We ran r2SCAN on α-Co (P6₃/mmc, No. 194) (remark: not an altermagnet) and found that its spin polarisation of a current along its best direction is 0.00 %, its largest altermagnetic splitting is 0.00 eV and its mean altermagnetic splitting is 0.000 eV. We ran r2SCAN on MnZrO₄ (I4₁md, No. 109) (remark: not an altermagnet) and found that its spin polarisation of a current along its best direction is 0.00 %, its largest altermagnetic splitting is 0.00 eV and its mean altermagnetic splitting is 0.000 eV.